Simulation summary

crystal; symmetry; case; theory; remark; substitution energy [eV]
ordered GaP0.625As0.375; P1; substitutional S impurity at the As site (site 3 of 3), sublattice concentration 1/6; HSE06; doubtful: it includes the strain energy of another functional's geometry; 0.92
SrSnGeO5; C2/c; Pb substituting for Sn, 1 in 4; LDA; doubtful: it includes the strain energy of another functional's geometry; 2.76